{"formula": "YScGaN₃", "sg": "P3m1", "xc": "PET-MAD-S 1.6 (machine-learned potential)", "formation enthalpy [eV/atom]": -1.40}
{"formula": "TaSTe", "sg": "P-6m2", "xc": "LDA", "remark": "doubtful: it includes the strain energy of another functional's geometry", "formation enthalpy [eV/atom]": -0.72}
{"formula": "CaMg2", "sg": "P63/mmc", "xc": "PBE+D3(BJ)", "formation enthalpy [eV/atom]": -0.16, "expt.": "formation enthalpy -40.2 kJ/mol (Laves phase, 298 K, Sn solution calorimetry)"}
{"formula": "CdCoAl₄", "sg": "Pmma", "xc": "PBEsol", "formation enthalpy [eV/atom]": -0.19}
{"formula": "MnWP₂O₈", "sg": "P2₁/m", "xc": "PBE+U", "formation enthalpy [eV/atom]": -2.44}
{"formula": "IrRh2Al", "sg": "P4/mmm", "xc": "LDA", "remark": "doubtful: it includes the strain energy of another functional's geometry", "formation enthalpy [eV/atom]": -0.42}
{"formula": "NbZrTi₂Si₈", "sg": "Amm2", "xc": "PET-MAD-S 1.6 (machine-learned potential)", "formation enthalpy [eV/atom]": -0.55}
{"formula": "W4VN5", "sg": "I4/m", "xc": "SevenNet-l3i5 (machine-learned potential)", "formation enthalpy [eV/atom]": -0.21}
{"formula": "ordered Ta₀.₅Nb₀.₅W", "sg": "C2/m", "case": "ordered C2/m structure with 44% unlike-atom pairs", "xc": "revPBE", "remark": "doubtful: it includes the strain energy of another functional's geometry", "formation enthalpy [eV/atom]": -0.04}
{"formula": "Nb2W2MoS10", "case": "sheet", "xc": "r2SCAN", "formation enthalpy [eV/atom]": -1.04}
{"formula": "As₃Ga₂AlN₆", "sg": "Cm", "xc": "PBE", "formation enthalpy [eV/atom]": -0.19}
{"formula": "Ag₂Cu₂Al₃", "sg": "I4mm", "xc": "r2SCAN", "formation enthalpy [eV/atom]": -0.09}